Simulation summary

Within r2SCAN+rVV10, the band of the Al-O stretch of OH bonded to Al (mixed with the bend of OH bonded to Al; 3 modes per cell) at the reacting site before the step O-H* + SiMe3(NMe2) → O-SiMe3* + HNMe2 on AlN(10$\bar{1}$0) surface with each top-layer Al capped by one OH and each top-layer N by one H (0.9 nm² supercell) is found to have a minimum harmonic wavenumber among the band's modes of 760 cm-1 and a harmonic vibrational frequency of the band's highest mode of 787 cm-1. Within r2SCAN+rVV10, the band of the O-H stretch of weakly hydrogen-bonded OH bonded to Si (the lower in wavenumber of 2 such; 2 modes per cell) at the reacting site before the step O-SiMe3* + Si2Cl6 → O-Si(SiCl3)Cl2* + SiMe3Cl (earlier: SiMe3(NMe2) binds at O-H and loses NMe2 as HNMe2; SiCl3 = trichlorosilyl) on α-cristobalite SiO$_{2}$(101) with a single-silanol density of 4.9 nm⁻² (1.6 nm² supercell) (remark: such values missed their lab check in r2SCAN+rVV10) is found to have a minimum harmonic wavenumber among the band's modes of 3689 cm-1 and a harmonic vibrational frequency of the band's highest mode of 3697 cm-1.